DFT results

Compound	Symmetry	Case	Theory	Remark	Result	observed
Ti$_2$Co$_2$NiSi$_4$	P3m1, No. 156	-	GGA-PBE	-	mean density of states in a window of roughly ±0.2 eV centred on E$_F$ 0.533 states/eV per atom	-
B11 TiAg	P4/nmm, No. 129	indium replacing silver, In doping level: 25%	GGA-PBEsol	-	mean density of states in a window of roughly ±0.4 eV centred on E$_F$ 0.663 states/eV per atom	-
Li$_2$Ga	Cmcm, No. 63	neutral gallium-on-lithium antisite defect (8-fold site), 36-atom supercell, Ga-rich conditions	GGA-PBEsol	-	energy of formation -0.30 eV	-
H$_4$MnO$_2$BrCl	Cm, No. 8	-	GGA-PBEsol	not the ground state	total magnetic moment per atom 0.56 μ_B/atom	-
Zr$_2$PdZn	P4/mmm, No. 123	(110)-oriented surface, 4.8 Å slab	GGA-PBEsol	-	average nearest-neighbor distance 2.806 Å; extent of the slab's atomic coordinates along the surface normal 2.967 Å; minimum interatomic distance 2.772 Å	-
MgZnTe$_2$	Pmn2$_1$, No. 31	neutral vacancy on the magnesium sublattice, supercell size: 32 atoms, reference: pure elements	SevenNet-l3i5+D3(BJ) (machine-learned potential)	-	energy of formation 2.50 eV	-
Y$_7$TiN$_8$	Fmm2, No. 42	close dopant pair	mBJ	-	theoretical widest DOS gap near the Fermi level E$_F$ 1.007 eV; theoretical energy separation between the highest filled and lowest empty states 0.000 eV	-
In2GaAl3N6	P3m1	C substituting for N (site 4 of 6), 1 in 18	GGA-PBE	-	cell spin magnetic moment 1 Bohr magnetons; highest spin moment of any atom 0.340 Bohr magnetons	-
Zr$_3$TiSe$_8$	Pmm2, No. 25	sheet, 1 monolayer	r²SCAN	doubtful	electron affinity χ 5.49 eV	-
antiperovskite Na$_3$OCl	-	neutral vacancy on the chlorine sublattice, calculated in a cell of 40 atoms	r2SCAN+D3(BJ)-ATM	-	theoretical widest DOS gap near the Fermi level E$_F$ 1.994 eV; theoretical energy separation between the highest filled and lowest empty states 0.000 eV	-
BST50 (BaSrTi$_2$O$_6$)	R3m, No. 160	neutral vacancy on the titanium sublattice (site 1 of 2), calculated in a cell of 30 atoms	GGA-PBEsol	doubtful	highest spin moment of any atom 0.790 Bohr magnetons	-
ilmenite sodium antimonate	-	(11-20)-oriented surface, 10.7 Å slab	optB88-vdW	-	theoretical minimum direct band gap 2.111 eV	bulk NaSbO3 (ilmenite, R-3): band gap 3.6 eV
TaNbSe8	P422	-	GGA-PBE	-	formation enthalpy -0.52 eV atom⁻¹	-
ZrTaC$_2$	P4/mmm, No. 123	neutral vacancy on the zirconium sublattice, supercell size: 32 atoms, reference: pure elements	GGA-PBEsol	-	energy of formation 7.04 eV	-
LiCa$_2$Mg$_2$B$_3$N$_6$	Fmmm, No. 69	-	PET-OMat-S (machine-learned potential)	-	Θ$_D$ (elastic) 507.2 K	-
MgHf$_2$O$_5$	Cmcm, No. 63	(010)-oriented surface, 10.3 Å slab	LAK	doubtful: it includes the strain energy of another functional's geometry	surface energy σ 1.93 J/m2	-
MnFe3	Cmmm	(010) surface, 3.9 Å film	PW91	doubtful	mean density of states in a window of roughly ±0.2 eV centred on E$_F$ 0.970 states/eV per atom; spin polarisation of the electronic states near the Fermi level -16.94 %; highest spin moment of any atom 2.448 Bohr magnetons	-
YZnAsO	P4/nmm, No. 129	(100)-oriented surface, 4.0 Å slab	SevenNet-l3i5 (machine-learned potential)	-	surface energy σ 0.66 J/m2	-
FeNiB$_2$	P2$_1$/m, No. 11	-	r²SCAN	-	V/N 7.7 Å3/atom	-
MgHg2S2Se	P3m1	(11-20) surface, 8.4 Å film	PBE+D3(BJ)	-	electron affinity χ 4.43 eV	-
CoNiCu	P3m1	neutral Ni-on-Co antisite, 27-atom cell	GGA-PBE	-	mean density of states in a window of roughly ±0.4 eV centred on E$_F$ 1.078 states/eV per atom; spin polarisation of the electronic states near the Fermi level -65.61 %; cell spin magnetic moment 19.06 Bohr magnetons; highest spin moment of any atom 1.769 Bohr magnetons	-
yttrium niobate (YNbO$_4$)	P2$_1$, No. 4	-	SevenNet-l3i5 (machine-learned potential)	-	modulus of rigidity (Hill average) 65.49 GPa; Hill-averaged Young's modulus 169.7 GPa	-
CoNiSi$_4$	P4/mmm, No. 123	neutral native silicon interstitial, supercell size: 24 atoms, reference: pure elements	PET-OMat-S (machine-learned potential)	-	energy of formation 3.62 eV	-
YSc$_3$Pt$_4$Bi$_4$	P-43m, No. 215	-	PET-OMat-S (machine-learned potential)	-	polycrystalline transverse sound velocity 2.047 km/s; Θ$_D$ (elastic) 235.9 K	-
Cr3Si-type triniobium aluminide	-	molybdenum replacing niobium, substituted fraction x = 1/24	GGA-PBEsol	-	substitution energy E$_{sub}$ -0.04 eV	-
silicon dioxide (SiO$_2$)	P1, No. 1	gallium replacing silicon (site 2 of 4), substituted fraction x = 1/8	GGA-PBE	-	cell spin magnetic moment 1 Bohr magnetons; highest spin moment of any atom 0.222 Bohr magnetons	-
B$_2$NP	R3m, No. 160	-	HSEsol	-	theoretical energy gap 1.07 eV	-
SnSi$_2$Ge$_3$	P3m1, No. 156	-	optB88-vdW	-	mean density of states in a window of roughly ±0.4 eV centred on E$_F$ 0.083 states/eV per atom	-
WGeSi	I4mm, No. 107	-	GGA-PBE	-	compression modulus 196 GPa	-
BiAuO3	Ama2	(010) surface, 19.8 Å film	GGA-PBE	-	theoretical energy gap 0.72 eV	-
TiGeO$_4$	I4$_1$md, No. 109	-	GGA-PBE	doubtful	theoretical energy gap 1.34 eV	-
Al3BAs4	R3m	(11-20) surface, 5.8 Å film	GGA-PBE	doubtful: the gap is so narrow that the bands may be crossed or inverted	theoretical energy gap 0.02 eV	-